DFT results

formula	symmetry	method	magnetic moment [μB per atom]
tetragonal Ba2HgCoO4	P4/mmm, tetragonal	PBEsol	0.23